Compound	Space group	Functional	Result
Cu2MnO4	I41/amd	r2SCAN+U	Bader partial charge averaged over Cu sites 1.27 e; Bader partial charge averaged over Mn sites 1.65 e; Bader partial charge averaged over O sites -1.05 e
ordered YCu2Ge0.5Si1.5	P-4m2	r2SCAN meta-GGA	perceptual lightness L* 77; CIE a* -1; b* value -3; chroma (C*ab) 3
CaCu3(P2O7)2	P21/c	r2SCAN+U	net spin moment 0.05 Bohr magnetons per atom
Mn2Ni9Ge	P4/mmm	r2SCAN meta-GGA	Fermi-level DOS projected onto Mn 3d orbitals (per eV per Mn atom) 0.19; Fermi-level DOS projected onto Ni 3d orbitals (per eV per Ni atom) 0.51; Fermi-level DOS projected onto Ge 4s orbitals (per eV per Ge atom) 0.043; Fermi-level DOS projected onto Ge 4p orbitals (per eV per Ge atom) 0.22